DFT results

compound; space group; theory; isotropic shear modulus μ (Hill approximation) [GPa]; Hill-averaged Young's modulus [GPa]; second-order elastic constant C11 [GPa]; second-order elastic constant C12 [GPa]; second-order elastic constant C44 [GPa]; Voigt-Reuss-Hill Poisson ratio ν_VRH
MgTiRhIn; F-43m; PET-OMat-S+D3(BJ) (machine-learned potential); 43.74; 118.0; 154.7; 117.7; 76.89; 0.349